Compound & Symmetry & System & Theory & Result \\
\hline
Cs₂Ag₃Te₂F & C2/m, #12 & (11-1) face & r2SCAN+rVV10 & γ_surf 0.4 J/m² \\
Pa-In compound PaIn₃ & Pm-3m, #221 & - & r2SCAN+rVV10 & total magnetic moment per atom 0.0 μ_B/atom \\